Task: estimate the PET-OMat-S (machine-learned potential) result for CdMnAsCl in #160 ((10-10) biaxial strain, ε = -2%) (remark: not the ground state).
Answer: cell volume per atom 27.3 A^3/atom

Task: estimate the PBE+D3(BJ) result for NaNO3 in #160.
Answer: direction-averaged optical dielectric constant 2.275, n∞ (orientational average) 1.508 and optical anisotropy Δn (ne − no) -0.241
Measurements on NaNO3 (nitratine, R-3c) find a refractive index of 1.5 (at 589 nm, mean refractive index). Measurements on NaNO3 (soda-niter, R-3c) find a size of the birefringence of 0.251 (single crystal, at 589 nm).

Q: What does DFT (PBEsol) give for Ir3VO8 in #65?
A: The near-Fermi-level density of states (DOS, window half-width ≈ 0.4 eV) is 0.467 states/eV per atom, the spin polarisation near the Fermi level is 18.95 % and the maximum site-projected spin moment is 0.728 μ_B.

Q: What does DFT (PBEsol) give for HfTi3O8 in #21 ((010) biaxial strain, ε = +1.5%)?
A: The cell parameter a is 5.494 Å, the b-axis length is 9.646 Å, the cell parameter along the c axis is 5.500 Å, the density is 5.128 g/cm3, the average nearest-neighbour interatomic distance is 1.962 Å and the distance from titanium to the closest atom in its first coordination shell is 1.933 Å.

Q: What does PW91 give for Ba2ZrTiO6 in #123 ((001) biaxial strain, ε = +1%)?
A: The electron effective mass m* is 0.65 m0.

Q: What does DFT (PBEsol) give for chalcopyrite LiInSe2 in I-42d?
A: The cell volume per atom is 25.9 A^3/atom.

Q: What does DFT (PBE) give for InAlP2 in #160 ((0001) biaxial strain, ε = -1%) (remark: doubtful)?
A: The electron effective mass m* is 0.38 m0.

Task: estimate the DFT (PBEsol) result for LaYSe3 in #156.
Answer: harmonic average of the effective mass of holes over crystal directions 0.302 m0, Hill shear modulus 14.39 GPa, aggregate Young's modulus Y (VRH) 39.77 GPa, C11 82.99 GPa and C12 57.87 GPa